Task: estimate the r²SCAN result for Sc4Ni2RuGa (space group No. 166).
Answer: V/N 17 A^3/atom

Q: What does r2SCAN+U give for Mg2MnF6 (space group No. 136)?
A: The V/N is 12 A^3/atom.